Within r²SCAN, GaRh3O6 in P2/m is found to have an elastic constant (C44) of 52.3 GPa, an elastic constant (C55) of 73.0 GPa, an elastic constant (C66) of 60.9 GPa, an elastic constant (C15) of -19.7 GPa, an elastic constant (C25) of -8.1 GPa and an elastic constant (C35) of -3.6 GPa. La2MgVO6 in P21/c, monoclinic was studied in r2SCAN+U, where its elastic constant (C46) equals -0.1 GPa. Ni9IrPt2 in P4/mmm, tetragonal was studied in r²SCAN, where its elastic constant (C11) equals 319 GPa, its elastic constant (C12) equals 181 GPa, its elastic constant (C13) equals 184 GPa, its elastic constant (C33) equals 318 GPa, its elastic constant (C44) equals 122 GPa and its elastic constant (C66) equals 119 GPa. Within r2SCAN+rVV10, C14H14OSe in P-1, triclinic is found to have an elastic constant (C45) of -0.8 GPa, an elastic constant (C46) of 0.3 GPa and an elastic constant (C56) of -2.1 GPa. SmCo2Al8 in Pbam, orthorhombic was studied in r²SCAN, where its elastic constant (C11) equals 209 GPa, its elastic constant (C12) equals 61.0 GPa, its elastic constant (C13) equals 68.3 GPa, its elastic constant (C22) equals 191 GPa, its elastic constant (C23) equals 75.1 GPa and its elastic constant (C33) equals 212 GPa. Within r²SCAN, Sc4N3F2 in C2/m, monoclinic is found to have an elastic constant (C11) of 260 GPa, an elastic constant (C12) of 68.1 GPa, an elastic constant (C13) of 78.7 GPa, an elastic constant (C22) of 334 GPa, an elastic constant (C23) of 58.9 GPa and an elastic constant (C33) of 235 GPa. Within r²SCAN, NiPt3Si4 in P21/m is found to have an elastic constant (C44) of 98.3 GPa, an elastic constant (C55) of 112 GPa, an elastic constant (C66) of 77.2 GPa, an elastic constant (C15) of -1.0 GPa, an elastic constant (C25) of -4.8 GPa and an elastic constant (C35) of -2.0 GPa. Within r²SCAN, YMgGaS4 in Imma, orthorhombic is found to have an elastic constant (C44) of 41.5 GPa, an elastic constant (C55) of 40.0 GPa and an elastic constant (C66) of 28.5 GPa. Within r²SCAN, YPdAgIn in F-43m is found to have an elastic constant (C11) of 123 GPa, an elastic constant (C12) of 85.5 GPa and an elastic constant (C44) of 28.9 GPa. CsGaSe2-mC64 was studied in r2SCAN+rVV10, where its elastic constant (C11) equals 41.1 GPa, its elastic constant (C12) equals 22.6 GPa, its elastic constant (C13) equals 18.4 GPa, its elastic constant (C22) equals 41.1 GPa, its elastic constant (C23) equals 18.3 GPa and its elastic constant (C33) equals 49.1 GPa. SrFeIrO5 in P-1, triclinic was studied in r2SCAN+U, where its elastic constant (C44) equals 54.2 GPa, its elastic constant (C55) equals 51.4 GPa, its elastic constant (C66) equals 57.9 GPa, its elastic constant (C14) equals -2.9 GPa, its elastic constant (C15) equals 43.4 GPa and its elastic constant (C16) equals -34.6 GPa. Ba2CaGa2P4 in C2/m, monoclinic was studied in r2SCAN+rVV10, where its elastic constant (C46) equals 2.8 GPa. Within r2SCAN+rVV10, NiPtTe4 in P2/m is found to have an elastic constant (C44) of 51.2 GPa, an elastic constant (C55) of 23.9 GPa, an elastic constant (C66) of 24.4 GPa, an elastic constant (C15) of 2.4 GPa, an elastic constant (C25) of -13.6 GPa and an elastic constant (C35) of 15.6 GPa. La2IrGe2 in C2/m, monoclinic was studied in r²SCAN, where its elastic constant (C46) equals 9.9 GPa. Within r2SCAN+U, double perovskite La2NiPtO6 is found to have an elastic constant (C46) of 5.7 GPa. Within r2SCAN+rVV10, AgTe2Se4 in P-1, triclinic is found to have an elastic constant (C24) of 6.0 GPa, an elastic constant (C25) of -4.7 GPa, an elastic constant (C26) of 0.9 GPa, an elastic constant (C34) of 7.8 GPa, an elastic constant (C35) of -11.6 GPa and an elastic constant (C36) of 2.1 GPa.